Within DFT-PBEsol, Co2AsTe2 in P63/mmc is found to have a modulus of rigidity (G) of 36 GPa and an elastic modulus (E) of 94 GPa.
Pd2NiAgO6 in #65 was studied in DFT-r2SCAN, where its modulus of rigidity (G) equals 61 GPa and its elastic modulus (E) equals 167 GPa.